Calculated properties

compound, case, functional, remark, "formation energy of the added H (relative to H2 at 0 K, uncorrected) [eV]"
a shorted capacitor of polar (Pca21) Hf0.5Zr0.5O2 (001) between Mo(110) electrodes, "8 cation planes thick, ordered alloy, bcc Mo strained to fit the film, abrupt single-domain model, polarization counted from cubic fluorite, polarized from bottom to top, with one added H atom in the bottom electrode, one per 79 Å², neutral cell", LDA on r²SCAN+rVV10 geometries, not checked against measurements, -0.34